r2SCAN gives TiCu2Zn3 (P63/mmc) an ε2^inter(3 eV) of 17 and an ε2^inter(5 eV) of 8.6.

r2SCAN+U gives Ni9O10 (P-1, no. 2) a m*_DOS (electrons) of 3.8 m_e, a NC (300 K) of 1.9e+20 cm^-3, an energy difference from the first conduction band to the next with the same spin of 0.15 eV, an effective mass of a hole (m*h) of 2.1 m_e, a mdh* of 2.5 m_e and a VB effective density of states at room temperature of 1e+20 cm^-3.

r2SCAN+rVV10 predicts that Nd3TiSb5 (P63/mcm) has a lightness in the CIE L*a*b* color space of 76, a CIELAB a* of 4, a b* (CIELAB color) of 1 and a chroma C* of 5.

r2SCAN predicts that ZrFePH (P4/nmm, no. 129) has a closest Zr–H contact distance of 2.14 angstrom and a closest Fe–P contact distance of 2.18 angstrom.

r2SCAN+rVV10 predicts that LaBiIn2Te4 (P2/m, no. 10) has a computed band gap with SOC of 0.00 eV.

r2SCAN predicts that U5Mo10B24 (Pmmn) has a U 6d partial density of states at the Fermi level per eV per U atom of 0.15, a U 5f partial density of states at the Fermi level per eV per U atom of 1.51, a Mo 4d partial density of states at the Fermi level per eV per Mo atom of 0.44 and a B 2p partial density of states at the Fermi level per eV per B atom of 0.064.

r2SCAN gives SrGa3(BO3)4 (R32) a ρ × λ (worst axis) of 634 ×10⁻¹⁶ Ω m² and a charge-current spin polarization Pj of -100 %.

r2SCAN+U gives Fe2(CO3)3 (R3, no. 146) a splitting between the top valence band and the next same-spin band of 0.00 eV.

r2SCAN shifted to the HSE06 gap gives Cu2MgS2 (P-3m1, no. 164) a RI (long-wavelength limit) of 2.65, an ε∞ of 7.00, a refractive index n (λ = 589 nm) of 2.88, a Δn(λ → ∞) of 0.070, a double refraction for 589 nm light of 0.126 and an optical absorption edge at 1 μm⁻¹ (direct transitions only) of 2.26 eV.

r2SCAN predicts that NiRhGa2 (P4/mmm) has an occupation n_3d per Ni atom of 8.9, a Ni 3d-band center vs. EF (occupied states) of -2.22 eV, an occupation n_4d per Rh atom of 8.4, a Rh 4d-band center vs. EF (occupied states) of -3.26 eV, an occupation n_4s per Ga atom of 1.0 and a Ga 4s-band center vs. EF (occupied states) of -8.16 eV.

r2SCAN gives La2Pt5Ga4 (Fmmm, no. 69) a bare intraband plasma frequency ħω_p of 3.59 eV, a minimum unscreened ħω_p over polarizations of 2.51 eV, an energy of the lowest-lying plasmon of 13.20 eV, a plasmonic quality factor −ε1/ε2 at 633 nm of 0.09, a solar absorptance αs (opaque) of 43 % and a daylight transmittance of a 10 nm film of 34 %.

r2SCAN+rVV10 predicts that Ge2OF2 (C2/m, no. 12) has a crystal density of 4.19 g/cm^3.